Calculated properties

- tetragonal LiPd4H5 (#87): r2SCAN meta-GGA average volume per atom 8.5 Å³/atom
- trigonal cesium tellurite (#150): r2SCAN meta-GGA average volume per atom 26.6 Å³/atom
- monoclinic Dy2Sc2S5 (#12): r2SCAN meta-GGA average volume per atom 21.3 Å³/atom
- TiSnO4 (Pc): r2SCAN+rVV10 average volume per atom 11.2 Å³/atom
- cubic IrBeP (#198): r2SCAN meta-GGA average volume per atom 13.4 Å³/atom
- hexagonal Sc3AuBe3Si2 (#174): r2SCAN meta-GGA average volume per atom 15.5 Å³/atom
- orthorhombic Cs2Ni3Se4 (#69): r2SCAN+rVV10 average volume per atom 26.0 Å³/atom
- Bi2CdTe3 (P-3m1): r2SCAN meta-GGA average volume per atom 32.5 Å³/atom